First-principles data

formula & symmetry & theory & remark & result \\
\hline
Be2HgZnS4 & R3m & DFT-PBEsol & - & harmonic mean of the directional hole effective masses 0.603 m0; Hill-averaged shear modulus GH 36.00 GPa; Young's modulus (Voigt–Reuss–Hill average) 93.58 GPa; elastic stiffness constant C11 118.6 GPa; elastic stiffness constant C12 47.88 GPa \\
NaRa2O6Br & Fm-3m & TM & doubtful & harmonic mean of the directional hole effective masses 2.489 m0 \\
Sc3GaInN5 & Imm2 & DFT-r2SCAN & - & harmonic mean of the directional hole effective masses 0.520 m0; highest Gamma-point phonon wavenumber of the calculated cell 657.2 cm-1 \\
ordered GaP0.2As0.8 & I-4m2 & PBEsol+D3(BJ) & - & harmonic mean of the directional hole effective masses 0.119 m0 \\
KAgZnSeS & P-1 & WC & - & harmonic mean of the directional hole effective masses 0.556 m0 \\
Mg2HgZn3Te6 & P3m1 & r2SCAN-L & - & harmonic mean of the directional hole effective masses 0.286 m0 \\
CaPdO3 & P63mc & DFT-r2SCAN & - & harmonic mean of the directional hole effective masses 2.061 m0 \\
Ba3SrHf2Se4S4 & P1 & DFT-r2SCAN & doubtful & harmonic mean of the directional hole effective masses 1.585 m0 \\
IrRhP2S2 & P21 & DFT-r2SCAN & doubtful & harmonic mean of the directional hole effective masses 0.582 m0 \\
Cd4HgS4Se & R3m & DFT-PBEsol & - & harmonic mean of the directional hole effective masses 0.166 m0; Hill-averaged shear modulus GH 16.78 GPa; Young's modulus (Voigt–Reuss–Hill average) 45.99 GPa; elastic stiffness constant C11 87.42 GPa; elastic stiffness constant C12 47.64 GPa \\
CuIrSnS4 & Imma & DFT-PBEsol & - & harmonic mean of the directional hole effective masses 0.619 m0; Hill-averaged shear modulus GH 48.06 GPa; Young's modulus (Voigt–Reuss–Hill average) 124.0 GPa; Poisson's ratio (Voigt–Reuss–Hill average) 0.290; longitudinal sound velocity vl (polycrystalline) 5.004 km s⁻¹ \\
PbMgSnTe3 & Imm2 & MVS & doubtful & harmonic mean of the directional hole effective masses 0.254 m0 \\
Li2ZnPbO4 & I-42m & DFT-PBEsol & - & harmonic mean of the directional hole effective masses 0.673 m0; Hill-averaged shear modulus GH 28.29 GPa; Young's modulus (Voigt–Reuss–Hill average) 75.49 GPa; elastic stiffness constant C11 116.5 GPa; elastic stiffness constant C12 84.95 GPa \\
CsMg2Cd2P3 & P4mm & SCAN & - & harmonic mean of the directional hole effective masses 0.629 m0 \\
NaSr2LaSe4 & P2/m & DFT (LDA) & - & harmonic mean of the directional hole effective masses 0.636 m0 \\
GaAl2BSb4 & Pmm2 & DFT-r2SCAN & doubtful: the gap is so narrow that the bands may be inverted & harmonic mean of the directional hole effective masses 0.124 m0 \\